Simulation summary

formula; case; theory; ionisation energy [eV]
barite (barium sulfate); (001) surface plane, 7.1 Å thin film; r2SCAN+D3(BJ); 7.0